Within ωB97X-D3(BJ), the reactant complex of the gas-phase ligand exchange Ni(CH2CHCH2)Cp + AlI3 → NiCpI + Al(CH2CHCH2)I2 (in the singlet electronic state) is found to have a Al-C distance (bond that the reaction forms) of 2.21 Å and a Al-C Mayer bond order (bond that the reaction forms) of 0.61.
I2 adsorbed on Si-terminated CoSi2(111) was studied in RPBE//rev-vdW-DF2 (remark: the same calculation in rev-vdW-DF2 missed its lab check on binding energies; some starts fell apart, so it may be short-lived), where its harmonic free energy of adsorption at 10 Pa (200 °C) equals 0.61 eV, its harmonic free energy of adsorption at 10 Pa (300 °C) equals 0.84 eV and its harmonic free energy of adsorption at 10 Pa (400 °C) equals 1.07 eV.